First-principles data

Compound  Case  Functional  Remark  Result
the reaction COH* → CO* + H* on Mo(321)  -  harmonic transition-state theory on RPBE//rev-vdW-DF2  -  log10 of the forward rate constant in s⁻¹ (200 °C) 9.4; log10 of the forward rate constant in s⁻¹ (300 °C) 10.0; log10 of the forward rate constant in s⁻¹ (400 °C) 10.5; log10 of the backward rate constant in s⁻¹ (300 °C, per site at unit coverages) -2.4
low quartz (SiO2)  Zr-on-Si substitution adjacent to a Li interstitial defect, charge +1, atom: Zr with 4 O at 1.91 to 1.99 Å, part of the defect  PBEsol ΔSCF on r2SCAN geometries  such values missed their lab check, which had only other elements  core-level Zr 3d binding-energy shift (relative to Zr on Si's site at charge 0) 1.25 eV